Computed values

Y₈O₃N [C222] was studied in LDA (remark: doubtful: it includes the strain energy of another functional's geometry), where its E_f equals -2.04 eV/atom.

Within AM05, ordered LiGaSe₁.₅S₀.₅ [C2] (remark: doubtful: it includes the strain energy of another functional's geometry) is found to have an E_f of -0.91 eV/atom.

Within r2SCAN, the cesium bismuth fluoride CsBi₂F₇ [Cmmm] is found to have an E_f of -2.70 eV/atom.

Within LDA, the zirconium niobium selenide Zr₂NbSe₆ [C2/m] (remark: doubtful: it includes the strain energy of another functional's geometry) is found to have an E_f of -1.19 eV/atom.

Ca5MnP4 [Cm] was studied in PBEsol (remark: not the ground state), where its E_f equals -0.97 eV/atom.

Within HSE06, Y2Cr2CSi2 [C2/m] (remark: doubtful: it includes the strain energy of another functional's geometry) is found to have an E_f of -0.32 eV/atom.

Within PET-OMAD-S (machine-learned potential), the strontium yttrium platinum phosphide SrYPt₂P₂ [P3̄m1] is found to have an E_f of -1.28 eV/atom.

Within LDA, ordered Zn₀.₅Hg₀.₅GePAs [P1] is found to have an E_f of -0.02 eV/atom.

Within r2SCAN+SOC, ordered In₀.₈Ga₀.₂As₀.₈Sb₀.₂ [I4̄m2] (remark: doubtful: it includes the strain energy of another functional's geometry) is found to have an E_f of -0.34 eV/atom.

La2FeGe4 [Amm2] was studied in r2SCAN (remark: doubtful), where its E_f equals -0.62 eV/atom.

Within r2SCAN, the lutetium scandium vanadium oxide LuScV₃O₈ [Cm] is found to have an E_f of -3.16 eV/atom.

Within HSE06, Sr₃PbCu₂O₄F₄ [Amm2] (remark: doubtful: it includes the strain energy of another functional's geometry) is found to have an E_f of -2.35 eV/atom.

Within PBEsol, the barium platinum phosphide BaPt₂P₃ [P2₁/c] is found to have an E_f of -0.93 eV/atom.

Within PBEsol, the indium lutetium oxide InLuO₃ [Cmcm] is found to have an E_f of -2.58 eV/atom.

Within LDA, AgCu6 [Immm] (remark: doubtful: it includes the strain energy of another functional's geometry) is found to have an E_f of 0.08 eV/atom.

intermetallic La₃Co₂Ga₃ [C2/m] was studied in rMS-RPBEl (remark: doubtful: it includes the strain energy of another functional's geometry), where its E_f equals -0.49 eV/atom.